Calculated properties

1. rhombohedral Mg7SeTe6 (R-3m, rhombohedral), +1.2% biaxial strain in the (0001) plane: PBE reciprocal of the direction-averaged inverse hole effective mass 0.325 m_e, energy difference ΔE with respect to the unstrained lattice 2.235 meV atom⁻¹, half-trace of the in-plane stress tensor (compression negative) 1.152 GPa
2. trigonal ordered Sc0.5In0.5N (P3m1, trigonal): r2SCAN reciprocal of the direction-averaged inverse hole effective mass 0.428 m_e, relative energy vs. P-3m1 ordering 7.516 meV atom⁻¹
3. orthorhombic In2NCl (Pmn21, orthorhombic): LDA (remark: doubtful) reciprocal of the direction-averaged inverse hole effective mass 1.508 m_e
4. cesium silver indium chloride double perovskite, +3% biaxial strain in the (001) plane: PBEsol (remark: doubtful) reciprocal of the direction-averaged inverse hole effective mass 1.014 m_e
5. rhombohedral Bi2PbSnO6 (R-3, rhombohedral): PBE reciprocal of the direction-averaged inverse hole effective mass 1.176 m_e, Hill-averaged shear modulus G_H 31.60 GPa, modulus of elasticity (Hill average) 80.76 GPa, elastic stiffness constant C11 117.4 GPa, elastic stiffness constant C12 62.49 GPa
6. hexagonal TiO2 (titanium dioxide) (P6422, hexagonal), -3% biaxial strain in the (0001) plane: LDA reciprocal of the direction-averaged inverse hole effective mass 1.738 m_e, energy difference ΔE with respect to the unstrained lattice 7.067 meV atom⁻¹, half-trace of the in-plane stress tensor (compression negative) -1.970 GPa; vs experiment: unstrained TiO2 (anatase, I41/amd): hole mass 0.8 m_e
7. hexagonal InScO3 (P63/mmc, hexagonal): r2SCAN+rVV10 (remark: doubtful) reciprocal of the direction-averaged inverse hole effective mass 0.752 m_e
8. trigonal La2S2Te (P-3m1, trigonal): PBE reciprocal of the direction-averaged inverse hole effective mass 0.533 m_e
9. tetragonal Pb3Ti2SnO9 (P4/mmm, tetragonal), at 12 GPa: r2SCAN (remark: doubtful) reciprocal of the direction-averaged inverse hole effective mass 0.472 m_e
10. hexagonal Ga2B2N3As (P-6m2, hexagonal): r2SCAN reciprocal of the direction-averaged inverse hole effective mass 0.214 m_e
11. SnO (tin monoxide), isolated sheet: GLLB-SC reciprocal of the direction-averaged inverse hole effective mass 1.171 m_e
12. orthorhombic BaSrZr2O6 (Pmm2, orthorhombic): PBEsol (remark: doubtful) reciprocal of the direction-averaged inverse hole effective mass 1.392 m_e